clean 2×1-reconstructed Si(001) with two top layers of Ge, neutral Bi atom on Si's site, 2.36 nm² cell by r2SCAN+rVV10 (remark: the reference's carrier lies at the surface, so it depends on that one's depth) → mean host–Bi bond length for substitutional Bi in the third atomic layer between the dimer rows 2.68 angstrom, mean bismuth–host bond length in the fourth atomic layer between the dimer rows 2.65 angstrom, mean Bi–host bond distance at a fourth-layer site beneath a dimer row 2.65 angstrom, average bond length between a Bi atom in the sixth atomic layer and its host neighbors 2.62 angstrom, d̄(Bi–host), ninth layer 2.62 angstrom